{"compound": "natrolite (Na2Al2Si3O10·2H2O)", "method": "r2SCAN", "rms displacement along one axis at 0 K (Na) [Å]": 0.068, "rms displacement along one axis at 0 K (Al) [Å]": 0.045, "rms displacement along one axis at 0 K (H) [Å]": 0.151, "rms displacement along one axis at 0 K (Si) [Å]": 0.043, "rms displacement along one axis at 0 K (O) [Å]": 0.065}